DFT results

RuRe [Pm-3m]
functional: LDA
net moment: 0.00 μB/atom